compound  symmetry  theory  density of states within about 0.4 eV of the Fermi level [states/eV per atom]
Bi<sub>4</sub>SeS  P-3m1  HSE06  0.390